Computed values

PBEsol on r2SCAN+rVV10 geometries gives C in place of N at the 180° domain wall on (10-10) in wurtzite AlN (the zigzag inversion boundary IDB*, charge -1, one defect per 93 Å² of wall, wall moving held flat) (remark: not checked against measurements; uncorrected for its images' field, which can attract the wall) a barrier for the wall to step through the defect (easier direction) of 2.700 eV, a barrier for the wall to step through the defect (harder direction) of 2.786 eV, a highest overall climb for the wall to pass the defect (easier direction) of 2.926 eV and a highest overall climb for the wall to pass the defect (harder direction) of 2.945 eV.

HSE06 ΔSCF on r2SCAN geometries gives P on O's site in α-Al2O3 (R-3c) (charge +1, atom: Al with 5 O at 1.74 to 2.28 Å and 1 P at 2.20 Å, 2.2 Å from the defect) (remark: such values missed their lab check, which had only other elements) a core-level Al 2p binding-energy shift (relative to the perfect crystal) of 0.17 eV.

DFT-HSE06 predicts that Fᵢ in InGaZnO₄ (No. 10) (ordered cation sublattice, most stable configuration taken separately for each charge state) (remark: the supercell may bias an open shell's anisotropy; not checked against measurements) has a lowest principal value of the elastic dipole (positive if it expands the crystal) (charge 0) of 8.0 eV, a middle principal value of the elastic dipole (positive if it expands the crystal) (charge 0) of 14.0 eV and a highest principal value of the elastic dipole (positive if it expands the crystal) (charge 0) of 15.0 eV.

DFT-HSE06 gives N_O in amorphous In-Zn oxide (In:Zn = 1:5) (O site originally coordinated by four Zn atoms at 1.94, 1.96, 1.96 and 2.03 Å) (remark: a learned potential made the glass; not checked against measurements, and a related check on crystals missed; one site in one model) a reaction energy of filling the O vacancy (negative if favourable) (from ½N2, charge 0 when empty and -1 when filled, Fermi level at the conduction band minimum) of 0.55 eV and a reaction energy of filling the O vacancy (negative if favourable) (from ½N2, charge +2 when empty and -1 when filled, Fermi level at the conduction band minimum) of 0.23 eV.

r2SCAN+rVV10 predicts that Hf-doped layered hexagonal GaN with charge-compensating cation vacancies (Hf on 12.5%, vacancies on 4.17% of cation sites), layers held flat (zero pressure, one Ga₄₀Hf₆N₄₈ SQS) has a volume per cation site of 22.83 Å³ and a c/a ratio of 1.400.

r2SCAN+rVV10//rev-vdW-DF2 gives the reaction Zn(iPr-amd)* → Zn* + iPr-amd* on Cu(111) (iPr-amd: N,N'-diisopropylacetamidinate) (remark: this method puts whole depositions too far uphill) a reaction energy (each species adsorbed separately) of 0.40 eV.

RPBE on rescaled r2SCAN geometries predicts that cleavage on the (110) plane of Al₃Sc (No. 221) (L12 structure, cut between atomic planes 1.44 Å apart, with Al and Sc outermost on one side and Al on the other) (remark: not checked against measurements) has a relaxed work of separation (both faces together, in the 1×1 cell) of 2.65 J/m², a rigid work of separation (both faces together, unrelaxed) of 2.77 J/m² and a peak traction (in rigid separation, estimated at r2SCAN's peak opening) of 16.8 GPa.

r2SCAN+rVV10 predicts that the reaction HfCl4 → HfCl3* + Cl* (dissociative adsorption) on bare GaN(10-10) (0.99 nm² cell) has a zero-point correction to the activation barrier (from the adsorbed state) of -0.01 eV, a zero-point correction to the transition-state energy (relative to the separated reactants) of 0.02 eV, a zero-point correction to the adsorption energy before reaction of 0.03 eV and a zero-point correction to the reaction energy (from the separated reactants to the product) of 0.02 eV.

r2SCAN+rVV10 predicts that an O atom (bonded to C, and to Si of the surface; accepting an H bond from O) of intact adsorbed hexafluoroacetylacetone (enol) on CoSi₂(111) (bare, Si-Co-Si termination) (adsorbate coverage of 0.91 per nm²) has a bond length O-C of 1.41 Å, a bond length O-Si (to the surface) of 1.71 Å, a hydrogen-bond length from H to its acceptor (accepted from O) of 1.90 Å and a height above the adsorbate-free surface's top heavy atom of 1.7 Å.

DFT-PBEsol gives Mn on C's site in 3C-SiC (F-43m) (charge +2, 3 unpaired electrons, Mn relaxed off the site, like an interstitial beside a vacancy) (remark: from a small supercell, whose images affect the defect strongly) an on-site force constant of Mn (softest direction) of 14.8 eV/Å², an on-site force constant of Mn (intermediate direction) of 24.4 eV/Å² and an on-site force constant of Mn (stiffest direction) of 24.4 eV/Å².

r2SCAN+rVV10 gives wz-Zn₀.₆₇Mg₀.₃₃O with a cation-site Be concentration of 8.33% (0 GPa, one Zn₂₈Mg₁₆Be₄O₄₈ quasirandom supercell, spatially uniform +P to −P switching through P6_3/mmc) a mean travel of the anions relative to the cations of 1.183 Å and an effective charge of an anion over its travel of -2.00 e.

rev-vdW-DF2 predicts that chlorine atom replacing selenium in a free-standing 2H-WSe₂ monolayer (remark: such values missed their lab check) has a transition level above valence band (+1/0) of 1.09 eV, a transition level below conduction band (+1/0) of 0.50 eV, a transition level relative to the vacuum level (+1/0) of -4.22 eV, a transition level above valence band (0/-1) of 1.52 eV, a transition level below conduction band (0/-1) of 0.08 eV and a transition level relative to the vacuum level (0/-1) of -3.79 eV.

BEEF-vdW on rescaled rev-vdW-DF2 geometries gives O_Ti in γ-TiAl(110) (Al termination, site depth 1.3 Å) (Miller indices in the 4-atom cell setting, O relaxes out of the substitutional position) (remark: the same calculation in rev-vdW-DF2 missed its lab check on pure metals) a substitution energy (O taken from gaseous H2O minus H2, Ti returned to solid Ti) of -0.33 eV and a segregation energy (from the like site 4.2 Å deep, negative if this site is favored) of -0.73 eV.

RPBE//r2SCAN+rVV10 predicts that the etch step *Hf + *OH + HF(g) + H2O(g) → *Hf-F + H2O(g) + H2O(g) (HF turning OH into H2O, with H2O as the proton's relay) on aminated m-HfO₂(001) (3.8 bridging NH₂/nm², 3.8 bridging OH/nm²) (in-plane supercell area: 1.06 nm2) (remark: not checked against measurements; other bonds change too; the surface is metastable, as it has a lower form) has a reaction energy (from the separated reactants to the separated products) of -0.50 eV, a reaction energy (from the separated reactants to the adsorbed products, before desorption) of -0.90 eV and a desorption energy of both gaseous products of 0.40 eV.

HSE06 on r2SCAN+rVV10 geometries gives polar orthorhombic (Pca21) ZrO2 with Ce on 6.25% of the cation sites (clamped to the polar phase's (111) plane at -3% biaxial strain, in its own lowest orientation, one quasi-random Zr30Ce2O64 cell) (remark: not checked against measurements) a highest filled level relative to the polar Pca21 film's (aligned at the anions) of 0.00 eV and a lowest empty level relative to the polar Pca21 film's (aligned at the anions) of 0.00 eV.

RPBE predicts that Co_{Al} in Mo₃Al (No. 223) has a local magnetic moment of the Co defect atom along the cell's of 1.30 μB.

DFT-HSE06 predicts that tetragonal (P42/nmc) HfO₂ co-doped with 6.25 at.% Gd and 6.25 at.% Nb (cation basis) (zero pressure, one Hf₂₈Gd₂Nb₂O₆₄ SQS) (remark: the same calculation in r2SCAN+rVV10 missed its lab check; the tetragonal cell is distorted, and is tetragonal only on average; linear only in small fields) has a mean static permittivity (at fixed strain) of 39.3, a lowest principal static permittivity (at fixed strain) of 20.5, a middle principal static permittivity (at fixed strain) of 41.8 and a highest principal static permittivity (at fixed strain) of 55.8.

r2SCAN+rVV10 predicts that layered hexagonal Ga₀.₇₅Sc₀.₂₅N alloyed with Gd (16.7% of the cation sublattice), flat layers imposed (zero pressure, one Ga₂₈Sc₁₂Gd₈N₄₈ SQS) (remark: not checked against measurements) has an energy relative to the wurtzite phase of 180.9 meV per formula unit.

r2SCAN-D4//ωB97X-D3(BJ) predicts that gaseous TiCpCl (name: chloro(cyclopentadienyl)titanium) (remark: not checked against measurements; a ground state's spin is unsure) has an adiabatic electron affinity of 0.73 eV and an anion vertical detachment energy of 0.78 eV.

a mean-field microkinetic model on r2SCAN+rVV10//rev-vdW-DF2 (worse than guessing on published processes) gives the thermal ALD cycle Ir(CH₂CHCH₂)₃ → purge → AlCl₃ → purge → H₂ → purge for IrAl on the Al/Ir-terminated (110) surface of IrAl (doses: 10 Pa for 2 s then 100 Pa for 10 s then 100 Pa for 10 s, with 5 s purges) (remark: this model missed its lab check; the model has no sink for the precursor's carbon, so any that stays limits growth; self-limited growth) a net Al growth per cycle (400 °C) of 1.1 atoms/nm² and a net Ir growth per cycle (400 °C) of 1.1 atoms/nm².

RPBE//r2SCAN+rVV10 gives the reaction GeH2(g) → GeH2* (addition to dangling bonds; the Ge atom bridges the two sites) at two neighbouring rebonded atoms at a step's foot (bare Si and bare Si) on clean Si(001)-(2×1) with rebonded SB steps (4.73 nm² simulation cell) (remark: not checked against measurements; a structure isn't fully relaxed; its electronic state is in doubt; the steps were kept buckled, though a level form with spins is lower in some methods) a reaction energy (from the separated reactants to the product) of -2.62 eV.

ωB97X-D3(BJ) gives gaseous Ru(CO)2(PMe3)⁺ (doublet, cation of: dicarbonyl(trimethylphosphine)ruthenium) a Hirshfeld spin population on the trimethylphosphine ligand of 0.01.

r2SCAN+rVV10//rev-vdW-DF2 gives the decomposition of surface-bound CF₄ to surface-bound CF₃ and fluorine adatom on Mo(110) (remark: not checked against measurements) a reaction energy (each species adsorbed separately) of -1.99 eV.

HSE06 ΔSCF on r2SCAN+rVV10 geometries predicts that a C atom (in C7H6O; bonded to H and 2 C; one of 5 alike) of reacted benzaldehyde (inserted into a surface Si-O bond) on a-SiO₂ (4.1 OH/nm²) (adsorbate coverage of 0.69 per nm²) (remark: not checked against measurements; one small patch, and a learned potential made the glass; the surface is metastable, as it has a lower form; other products may be lower) has a core-level C 1s binding-energy shift (relative to C bonded to H and 2 C in gaseous benzaldehyde, 1.39 and 1.39 Å from its heavy neighbours) of -0.57 eV.